First-principles data

We ran HSE06 (relaxed in HSE06) on F on O's site in amorphous In-Zn oxide (In:Zn = 2:1) (at an O site originally bonded to In at 2.05 Å, In at 2.10 Å, In at 2.20 Å, In at 2.34 Å) (remark: a learned potential made the glass; not checked against measurements; one site in one model) and found that its Fermi level, counted upwards from the conduction band minimum, at which the ion takes two electrons and parts into a neutral O vacancy and a distant ion (charge +1) is 0.83 eV.

We ran DD-PBE0 on chlorine incorporated in place of oxygen in an amorphous In-Zn-O network (In-to-Zn ratio of 1 to 3) (on O site, pre-defect bond distances 2.02 Å to Zn and 2.11/2.11/2.45 Å to In) (remark: a learned potential made the glass; not checked against measurements; one site in one model) and found that its Fermi level, counted upwards from the conduction band minimum, at which the ion takes two electrons and parts into a neutral O vacancy and a distant ion (charge +1) is 0.42 eV.

When fluorine incorporated in place of oxygen in an amorphous In-Ga-O network (In-to-Ga ratio of 1 to 2) (O site, originally CN = 3 with r(O–Ga) = 1.86, 1.87, 2.06 Å) is calculated with hybrid DFT (HSE06) (remark: a learned potential made the glass; not checked against measurements; one site in one model), the Fermi level, counted upwards from the conduction band minimum, at which the ion takes two electrons and parts into a neutral O vacancy and a distant ion (charge +1) is 0.76 eV.

We ran DFT (r2SCAN) on chlorine incorporated in place of oxygen in an amorphous In-Ga-O network (In-to-Ga ratio of 3 to 1) (O site, originally CN = 3 with r(O–In) = 2.06, 2.07, 2.10 Å) (remark: a learned potential made the glass; not checked against measurements; one site in one model) and found that its Fermi level, counted upwards from the conduction band minimum, at which the ion takes two electrons and parts into a neutral O vacancy and a distant ion (charge +1) is 1.17 eV.

We ran HISS on F on O's site in amorphous In-Ga oxide (In:Ga = 2:1) (at an O site originally bonded to Ga at 1.85 Å, In at 2.17 Å, In at 2.18 Å, Ga at 2.23 Å) (remark: a learned potential made the glass; not checked against measurements; one site in one model) and found that its Fermi level, counted upwards from the conduction band minimum, at which the ion takes two electrons and parts into a neutral O vacancy and a distant ion (charge +1) is 0.46 eV.

When Cl on O's site in amorphous In-Ga-Zn oxide (In:Ga:Zn = 10:1:1) (at an O site originally bonded to Ga at 1.86 Å, Ga at 1.87 Å, Zn at 1.97 Å) is calculated with hybrid DFT (HSE06) (remark: a learned potential made the glass; not checked against measurements; one site in one model), the Fermi level, counted upwards from the conduction band minimum, at which the ion takes two electrons and parts into a neutral O vacancy and a distant ion (charge +1) is 1.54 eV.

We ran DD-PBE0 on the O-site F dopant in amorphous InGaZnO (In/Ga/Zn = 1/1/4) (at an O site with original Ga–O bonds of 1.84 and 1.88 Å and Zn–O bonds of 2.02 and 2.25 Å) (remark: a learned potential made the glass; not checked against measurements; one site in one model; includes a lasting rearrangement of the glass) and found that its Fermi level, counted upwards from the conduction band minimum, at which the ion takes two electrons and parts into a neutral O vacancy and a distant ion (charge +1) is 0.26 eV.

We ran hybrid DFT (HSE06) on fluorine incorporated in place of oxygen in an amorphous In-Zn-O network (In-to-Zn ratio of 1 to 5) (at an O position whose bonds to Zn were 1.94, 1.94, 2.03 and 2.14 Å long before the defect was created) (remark: a learned potential made the glass; not checked against measurements; one site in one model) and found that its Fermi level, counted upwards from the conduction band minimum, at which the ion takes two electrons and parts into a neutral O vacancy and a distant ion (charge +1) is 0.76 eV.

When F on O's site in amorphous Ga2O3 (mean over sites) is calculated with DD-PBE0 (remark: a learned potential made the glass; not checked against measurements), the Fermi level, counted upwards from the conduction band minimum, at which the ion takes two electrons and parts into a neutral O vacancy and a distant ion (charge +1) is -0.62 eV.

We ran DFT (r2SCAN) on the O-site Cl dopant in amorphous InGaZnO (In/Ga/Zn = 2/1/2) (on O site, pre-defect bond distances 2.01 Å to Zn and 2.08/2.19/2.24 Å to In) (remark: a learned potential made the glass; not checked against measurements; one site in one model) and found that its Fermi level, counted upwards from the conduction band minimum, at which the ion takes two electrons and parts into a neutral O vacancy and a distant ion (charge +1) is 0.31 eV.

We ran hybrid DFT (HSE06) on the O-site F dopant in amorphous InGaZnO (In/Ga/Zn = 3/2/1) (on O site, pre-defect bond distances 1.97 Å to Ga and 2.12/2.19/2.22 Å to In) (remark: a learned potential made the glass; not checked against measurements; one site in one model) and found that its Fermi level, counted upwards from the conduction band minimum, at which the ion takes two electrons and parts into a neutral O vacancy and a distant ion (charge +1) is 0.73 eV.

When Cl on O's site in amorphous InGaZnO4 of low density (4.75 g/cm³) (at an O site originally bonded to Ga at 1.82 Å, In at 2.06 Å, In at 2.11 Å) is calculated with HISS (remark: a learned potential made the glass; not checked against measurements; one site in one model; a lower form of another sort isn't counted), the Fermi level, counted upwards from the conduction band minimum, at which the ion takes two electrons and parts into a neutral O vacancy and a distant ion (charge +1) is -0.52 eV.

We ran HISS on the O-site F dopant in amorphous InGaZnO (In/Ga/Zn = 4/2/3) (on O site, pre-defect bond distances 2.08 Å to Zn and 2.11/2.18/2.21 Å to In) (remark: a learned potential made the glass; not checked against measurements; one site in one model) and found that its Fermi level, counted upwards from the conduction band minimum, at which the ion takes two electrons and parts into a neutral O vacancy and a distant ion (charge +1) is 0.41 eV.

We ran hybrid DFT (HSE06) on the O-site F dopant in amorphous InGaZnO (In/Ga/Zn = 1/4/1) (O site, originally CN = 3 with r(O–Ga) = 1.81, 1.93, 1.94 Å) (remark: a learned potential made the glass; not checked against measurements; one site in one model) and found that its Fermi level, counted upwards from the conduction band minimum, at which the ion takes two electrons and parts into a neutral O vacancy and a distant ion (charge +1) is 0.20 eV.